ZrGe(110)/MgSiAs2(110) interface
functional: r²SCAN+rVV10 with HSE06 band edges
remark: this method failed a lab check: a barrier's change between two metals on one substrate
electron barrier: 0.95 eV
hole barrier: 0.80 eV

monolayer WSe2 on TaS2
functional: r²SCAN+rVV10 with HSE06 band edges
remark: this method failed a lab check: a barrier's change between two contacts, against spectra
electron barrier: 1.908 eV
hole barrier: -0.159 eV

Si0.875Ge0.125/Si0.96875Sn0.03125 on Si(001)
functional: HSE06 with spin–orbit coupling
electron barrier from the first layer into the second: -0.044 eV
hole barrier from the first layer into the second: -0.007 eV
calculated first layer's gap: 1.022 eV
calculated second layer's gap: 0.971 eV

Si(001)/Er3Si5(11-21) heterointerface with As atoms occupying Si sites, areal density 1.69 × 10¹⁴ cm⁻²
functional: r2SCAN
remark: a lone dopant may differ; an idealized interface; this method failed its lab check
energy relative to the main interface site (in place of Si, in the interior of Si): 1.34 eV
energy relative to the main interface site (in place of Si, in the seventh atomic layer of Si): 1.24 eV
energy relative to the main interface site (in place of Si, in the third atomic layer of Si): 0.92 eV
energy relative to the main interface site (in place of Si, in the first atomic layer of Si): 0.29 eV
energy relative to the main interface site (in place of Si, in the first atomic layer of Er3Si5): 0.00 eV
energy relative to the main interface site (in place of Si, in the third atomic layer of Er3Si5): 0.04 eV

RuAl on ZnTe(001)
functional: r2SCAN
interface energy: 0.95 J/m²

ZrSi2(010)/LiF(100)
functional: r²SCAN+rVV10
shortest distance across: 2.42 Å

Pd(001) on ZnO(11−20) (wurtzite structure)
functional: r²SCAN+rVV10
remark: this method failed a lab check: a work of adhesion's change between two substrates
work of separation: 1.56 J/m²
work of adhesion (at most twice the metal's surface energy): 1.56 J/m²
contact angle: 105 degrees

InGaSb2(100) [zincblende (110)]/CuInTe2(110) interface
functional: HSE06
remark: not checked against measurements
valence offset (film less substrate): 0.40 eV
conduction offset (film less substrate): -0.32 eV